formula & system & functional & remark & result \\
\hline
B at the Σ3 (112)[1-10] symmetric tilt grain boundary in fcc Cu & interstitial, 1.6 solute atoms per nm² & PBEsol + Landauer transport & the same calculation in r2SCAN missed its lab check on pure metals' clean boundaries; may not be converged & increase in resistance-area product over the clean boundary 0.113 fΩ m²; RA product 0.217 fΩ m²; ⟨R⟩, average electron reflection probability 19.6 %; Landauer conductance divided by cross-sectional area 0.9062 ×10¹⁵ S/m² \\
Cl solute at the 52.2° asymmetric (3 $\bar{4}$ 0)/(2 $\bar{1}$1 10) boundary, Σ75, in FCC Ir & lowest arrangement found, 3.61 solute atoms per nm² & PBEsol + SOC + Landauer transport & the same calculation in r2SCAN missed its lab check on pure metals' clean boundaries; the solute changed the boundary's structure; a lower structure may exist & increase in resistance-area product over the clean boundary 0.151 fΩ m²; RA product 0.762 fΩ m²; mean electron reflection probability for incidence from the (3 $\bar{4}$ 0) grain 59.8 %; mean electron reflection probability for incidence from the (2 $\bar{1}$1 10) grain 59.3 %; Landauer conductance divided by cross-sectional area 0.7817 ×10¹⁵ S/m² \\
Ni at the (10-13)[1-210] symmetric tilt grain boundary in hcp Ru & substituting for Ru, 2.25 solute atoms per nm² & LAK + Landauer transport & the same calculation in r2SCAN missed its lab check on pure metals' clean boundaries; may not be converged & increase in resistance-area product over the clean boundary 0.047 fΩ m²; RA product 0.365 fΩ m²; ⟨R⟩, average electron reflection probability 39.2 %; Landauer conductance divided by cross-sectional area 1.073 ×10¹⁵ S/m² \\
Mn at the Σ11(332)[1$\bar{1}$0] STGB in bcc Mo & solute in place of Mo, solute density per area 1.07 nm⁻² & r2SCAN + Landauer transport & this method missed its lab check on pure metals' clean boundaries; what a magnetic solute adds depends strongly on the functional; the functionals differ on the solute's moment; may not be converged & increase in resistance-area product over the clean boundary -0.046 fΩ m²; RA product 0.869 fΩ m²; ⟨R⟩, average electron reflection probability 51.1 %; Landauer conductance divided by cross-sectional area 0.5885 ×10¹⁵ S/m² \\
Ru at the Σ3 (111)[1$\bar{1}$0] STGB of W (bcc) & solute in place of W, solute density per area 2.87 nm⁻² & PBEsol + SOC + Landauer transport & the same calculation in r2SCAN missed its lab check on pure metals' clean boundaries; the functionals differ widely on the added resistance; may not be converged & increase in resistance-area product over the clean boundary 0.090 fΩ m²; RA product 1.53 fΩ m²; ⟨R⟩, average electron reflection probability 54.8 %; Landauer conductance divided by cross-sectional area 0.3578 ×10¹⁵ S/m² \\
Cu replacing Si at a (111) twin boundary in NiSi (MnP-type) & with 2.63 solute atoms per square nanometre & LAK + Landauer transport & the same calculation in r2SCAN missed its lab check on pure metals' clean boundaries; the solute hardly binds there; the solute's site lies off the boundary plane; may not be converged & increase in resistance-area product over the clean boundary 0.070 fΩ m²; RA product 1.69 fΩ m²; ⟨R⟩, average electron reflection probability 50.7 %; Landauer conductance divided by cross-sectional area 0.2995 ×10¹⁵ S/m² \\
S substituting for Cu at the Σ5 (310)[001] symmetric tilt grain boundary in θ-CuAl2 & with 2.2 solute atoms per square nanometre & r2SCAN + Landauer transport & this method missed its lab check on pure metals' clean boundaries; may include another fault beside the boundary; the solute changed the boundary's structure; may not be converged & increase in resistance-area product over the clean boundary 0.322 fΩ m²; RA product 0.824 fΩ m²; ⟨R⟩, average electron reflection probability 43.2 %; Landauer conductance divided by cross-sectional area 0.5243 ×10¹⁵ S/m² \\
Cu substituting for Al at the Σ7 (321)[-111] symmetric tilt grain boundary in CsCl-type NiAl & 3.26 solute atoms per nm² & r2SCAN + Landauer transport & this method missed its lab check on pure metals' clean boundaries; may not be converged & increase in resistance-area product over the clean boundary 0.082 fΩ m²; RA product 0.821 fΩ m²; ⟨R⟩, average electron reflection probability 46.2 %; Landauer conductance divided by cross-sectional area 0.5623 ×10¹⁵ S/m² \\